Calculated properties

Task: estimate the TASK on r²SCAN geometries result for InN in the P63mc structure containing 8.9×10²⁰ tin impurities per cubic centimeter on 2.78% of the indium lattice positions (neutral dopants in a periodic supercell, undoped r2SCAN lattice parameters, without SOC) (remark: the same calculation in HSE06 missed its lab check).
Answer: rigid-band optical mass m*_opt along c of the undoped crystal at matched electron density 0.367 mₑ and optical effective mass for E ⊥ c (pure host, rigid bands, equal electron count) 0.403 mₑ